We ran DFT-LDA on a Pb dopant on an Au site (Pb_Au) in orthorhombic AuK2P [No. 63] (1 of 8 replaced) (remark: doubtful: it includes the strain energy of another functional's geometry) and found that its substitution energy is 1.51 eV.
When MnCo7 [Fm-3m] is calculated with DFT (PBEsol), the density of states N(E) averaged over approximately EF ± 0.4 eV is 1.444 states/eV per atom, the spin polarisation in the vicinity of the Fermi level is -14.04 % and the maximum spin magnetic moment on a single atom is 1.922 μB.
When the (010) face of orthorhombic ordered RbCl0.2I0.8 [No. 71] (film 10.8 angstroms in thickness) is calculated with DFT (PBEsol), the ionization potential is 5.51 eV.
When La4Hf3 [I4/mmm] is calculated with r2SCAN meta-GGA, the average volume per atom is 29.9 Å3/atom.
When the (100) face of tetragonal SnPd6Te2 [No. 107] (film 8.0 angstroms in thickness) is calculated with HSE12s, the E_vac − EF is 4.71 eV.
We ran HSE06 hybrid DFT on the (010) face of orthorhombic PBr5 [No. 57] (film 8.8 angstroms in thickness) and found that its calculated bandgap is 2.74 eV.
When tetragonal SnCuCa [No. 129] is calculated with DFT (PBEsol), the average volume per atom is 22.6 Å3/atom.
We ran Hartree-Fock on Cd substituting for Li (site 2 of 2) in Li6CoO4 [P42/nmc] (1 in 24) and found that its calculated electronic gap between occupied and empty levels is 7.447 eV.
We ran HSE06 hybrid DFT on tetragonal NiHfY [No. 129] and found that its density of states N(E) averaged over approximately EF ± 0.2 eV is 0.792 states/eV per atom.
When neutral interstitial Na (Na_i) in rhombohedral IrLiNa2Cl6 [No. 146] (relative to the pure elements, supercell of 40 atoms) is calculated with PET-OMat-S (machine-learned potential), the formation energy is -1.54 eV.
We ran DFT (PBEsol) on neutral interstitial La (La_i) in orthorhombic CuLa3O6 [No. 36] (calculated in a cell of 40 atoms) and found that its maximum spin magnetic moment on a single atom is 0.745 μB.
We ran HSE03 on a slab model of the (11-20) surface of ZnBeS2 (film thickness ~7 Å, {110}-oriented with respect to the parent cubic axes) and found that its ionization potential is 6.86 eV.
When orthorhombic InZn5Zr6 [No. 71] is calculated with HSE06 hybrid DFT, the density of states N(E) averaged over approximately EF ± 0.4 eV is 0.484 states/eV per atom.
When the (110) face of tetragonal ZnZrHfMg [No. 99] (film 10.9 angstroms in thickness) is calculated with HSE06 hybrid DFT, the density of states N(E) averaged over approximately EF ± 0.2 eV is 0.657 states/eV per atom.
We ran MS-B86bl on a neutral C interstitial defect (C_i) in orthorhombic Sn2CuAu8 [No. 71] (relative to the pure elements, supercell of 33 atoms) (remark: doubtful: it includes the strain energy of another functional's geometry) and found that its formation energy is 3.40 eV.
When the (110) surface of ScAgCuIn [F-43m] (11.5 Å film) is calculated with HSE12, the density of states N(E) averaged over approximately EF ± 0.2 eV is 0.331 states/eV per atom.